First-principles data

Q: What does DFT-HSE06 give for Sc4Sb2PS (P4/mmm)?
A: The elastic stiffness coefficient c33 is 193.1 GPa, the elastic stiffness coefficient c44 is 41.36 GPa, the ν (Hill average) is 0.234, the isotropic aggregate V_P is 5.841 km s⁻¹, the polycrystalline shear wave velocity is 3.441 km s⁻¹ and the Debye temperature from elastic constants is 406.1 K.

Task: estimate the TM result for NbNi2Si2 (I4/mmm).
Answer: cell volume per atom 13 A^3/atom

Task: estimate the DFT-PBEsol result for MnRhCoGe (F-43m).
Answer: density of electronic states g(E) within roughly 0.2 eV on either side of the Fermi level 0.277 states/eV per atom, average Fermi velocity 5.889 10⁵ m/s, DOS spin polarization near E_F 88.53 %, G_H 80.14 GPa, polycrystalline Young's modulus (Hill) 214.3 GPa and elastic stiffness coefficient c11 285.6 GPa

Q: What does MACE-MPA-0 (machine-learned potential) give for YRu12B6 (R-3m)?
A: The elastic stiffness coefficient c44 is 98.86 GPa, the ν (Hill average) is 0.342, the isotropic aggregate V_P is 6.133 km s⁻¹, the polycrystalline shear wave velocity is 3.007 km s⁻¹ and the Debye temperature from elastic constants is 432.4 K.

Q: What does DFT-PBEsol give for MgZrSe2 (P63/mmc)?
A: The G_H is 53.11 GPa, the polycrystalline Young's modulus (Hill) is 133.2 GPa, the elastic stiffness coefficient c11 is 144.2 GPa, the elastic stiffness coefficient c12 is 48.81 GPa and the elastic stiffness coefficient c13 is 65.95 GPa.

Task: estimate the DFT-PBEsol result for BaCuPb2 (Cmcm).
Answer: lowest zone-centre optic mode frequency (negative when imaginary) 21.35 cm-1

Q: What does EAM (force field) give for CoPdNi4 (C2/m)?
A: The incompressibility is 167 GPa.

Q: What does N12 give for USbS (I4/mmm)?
A: The E_f is -1.0 eV per atom.

Task: estimate the DFT-PBEsol result for TiW3Co8 (P-4m2).
Answer: cell volume per atom 12 A^3/atom

Task: estimate the SevenNet-l3i5 (machine-learned potential) result for Ru3Cu7 (Cm).
Answer: lowest zone-centre optic mode frequency (negative when imaginary) 70.65 cm-1

Q: What does r2SCAN+D3(BJ) give for W2VS4Se2 (P3m1) (spins ferromagnetic)?
A: The maximum site-projected spin moment is 1.024 μB.

Task: estimate the PBEsol+DMFT result for VZnCd2Pb3 (C2/m) (on the lattice of VZnCd2Ga3).
Answer: largest paramagnetic-state d-shell local moment at long times 1.592 μB, max. instantaneous d moment 2.478 μB and m*/m_band 2.217

Task: estimate the PET-OMat-S (machine-learned potential) result for CuAlTe2 (P42/m).
Answer: cell volume per atom 34 A^3/atom

Q: What does AM05 give for PtAlNi (P3m1)?
A: The density of electronic states g(E) within roughly 0.2 eV on either side of the Fermi level is 0.770 states/eV per atom.

Task: estimate the DFT-HSE06 result for Pd10AlGaAs2 (I4/mmm).
Answer: calculated E_gap 0.0 eV

Q: What does DFT-HSE06 give for Ti2WSi3C6 (P3m1) (on the lattice of Hf2WSi3C6)?
A: The density of electronic states g(E) within roughly 0.4 eV on either side of the Fermi level is 0.164 states/eV per atom.

Q: What does HSE06+BSE give for Ba3InO4F (I4/mcm)?
A: The refractive index at 589 nm including excitonic effects is 2.049.

Q: What does SCAN+rVV10 give for ordered Cd0.4Hg0.6Te (I-4m2) (remark: doubtful: it includes the strain energy of another functional's geometry)?
A: The E_f is -0.2 eV per atom.

Task: estimate the DFT-PBEsol result for Ge2Bi2Se5 (Cm).
Answer: cell volume per atom 26 A^3/atom

Task: estimate the RPA@r2SCAN result for NCl (F-43m) (remark: doubtful: it includes the strain energy of another functional's geometry).
Answer: E_f 2.9 eV per atom

Q: What does DFT (LDA) give for ordered Cd0.6Mg0.4Te (R3m) (+0.8% biaxial strain in the (0001) plane)?
A: The hole conductivity effective mass (directional harmonic mean) is 0.219 m_0.

Q: What does PBE0-1/3 give for Cd2PtO4 (Cmmm) (on the lattice of Ca2PtO4) (remark: doubtful)?
A: The calculated lowest direct band-gap energy E_dir is 3.541 eV.

Task: estimate the DFT-HSE06 result for Sc3Ag2Cu (P-3m1).
Answer: density of electronic states g(E) within roughly 0.4 eV on either side of the Fermi level 0.584 states/eV per atom

Task: estimate the DFT-PBEsol result for YScN2 (C2) (-2% biaxial strain in the (010) plane).
Answer: cell volume per atom 12 A^3/atom